{"compound": "InGaZnO4 in the amorphous phase", "system": "In atom (with a share of the trapped electrons; neighbours O at 2.17, 2.21, 2.25 and 2.27 Å; nearest metal Ga at 2.74 Å; 1.7 Å from the defect) at an O vacancy (charge 0; the missing O was bonded to 1 In, 1 Ga and 2 Zn; nearest metals In at 1.7 Å, Ga at 1.7 Å, Zn at 2.4 Å, Zn at 2.8 Å and In at 3.6 Å)", "method": "HSE06 ΔSCF on r²SCAN geometries", "remark": "not checked against measurements; a learned potential made the glass", "ΔE_B(In 3d) with respect to the pristine-film In average [eV]": -0.13}
{"compound": "amorphous 4:1:1 indium-gallium-zinc oxide", "system": "O atom (bonded to 2 In and 2 Ga; 2.84 Å from the defect) at an O vacancy (charge +2; the missing O was bonded to 2 In and 1 Ga; nearest metals In at 2.1 Å, In at 2.2 Å, Ga at 2.2 Å, In at 3.2 Å and In at 3.9 Å)", "method": "LAK on r²SCAN geometries", "remark": "such values missed their lab check; a learned potential made the glass", "oxygen-17 quadrupolar coupling C_Q [MHz]": -2.99}
{"compound": "gaseous Nb(NtBu)H", "system": "name: (tert-butylimido)hydridoniobium", "method": "binary-encounter-Bethe (BEB) theory on Hartree-Fock orbitals with an ωB97M-V threshold", "remark": "not checked against measurements; Hartree-Fock's electronic state may differ from DFT's", "rate coefficient for ionization by electron impact (Maxwell–Boltzmann distribution, k_BT_e = 2 eV) [m³/s]": 1.2e-15, "rate coefficient for ionization by electron impact (Maxwell–Boltzmann distribution, k_BT_e = 3 eV) [m³/s]": 6.4e-15, "rate coefficient for ionization by electron impact (Maxwell–Boltzmann distribution, k_BT_e = 5 eV) [m³/s]": 3.3e-14, "rate coefficient for ionization by electron impact (Maxwell–Boltzmann distribution, k_BT_e = 10 eV) [m³/s]": 1.5e-13}
{"compound": "Si30C10O55H30 model of organosilicate glass (SiCOH) with a methyl-to-silicon ratio of 1:3", "system": "one triplet O2 molecule, lowest-energy site in one cell, centered 2.56 Å from the nearest atom of the pristine glass, shortest contact O–H 2.65 Å", "method": "rev-vdW-DF2 on r²SCAN+rVV10 geometries", "remark": "not checked against measurements; the glass is a bond-switching model; the search can miss sites where the gas takes an electron or reacts", "dissolution energy (referenced to the free gas, negative if favorable) [eV]": -0.23}
{"compound": "polar Pca2₁ ZrO2 with cation-site fractions of 12.5% Sc and 12.5% Nb", "system": "σ = 0, Zr24Sc4Nb4O64 SQS (one configuration), lowest path found for P reversal of 32 f.u., no constraint on the path", "method": "r²SCAN+rVV10", "transition-state cell volume normalized per cation site [Å3]": 33.59, "calculated bandgap energy (at the transition state) [eV]": 3.62}
{"compound": "gaseous TiO", "system": "name: titanium monoxide", "method": "PBE0-D3(BJ)//ωB97X-D3(BJ)", "adiabatic ionization energy (AIE) [eV]": 6.96}
{"compound": "clean Mo(110) surface", "system": "reaction Ru(EtCp)2 → Ru(EtCp)* + EtCp* (Ru(EtCp)2 = bis(ethylcyclopentadienyl)ruthenium) at a full inhibitor layer of ethanol (bound by EtOH → C2H5O* + ½ H2; 5.9 per nm²), less one molecule per cell,, 1.54 nm² slab cell, gas phase at 10 Pa", "method": "transition-state theory on optB88-vdW//r²SCAN+rVV10", "remark": "not checked against measurements; a spectator ligand has slipped on or left its metal; from a constrained structure, not a true saddle; the reference layer relaxed to a lower form; the top may be a constrained point on the way into the layer; with estimated vibrations", "log10 of the first-order rate constant for reaction of the adsorbed species, in s⁻¹, at 250 °C": -6.3}
{"compound": "gas-phase reaction NbF4(NHMe) → NbF4 + NHMe", "method": "r²SCAN-D4//PBE0-D3(BJ)", "remark": "not checked against measurements", "reaction enthalpy for bond cleavage at 298 K [kJ mol⁻¹]": 322.2}